Calculated properties

With DFT-PBEsol, we obtain for monoclinic Li2GaAlO4 (space group C2/m, #12) (remark: doubtful) a hole effective mass (harmonic mean over directions) of 1.150 m_0.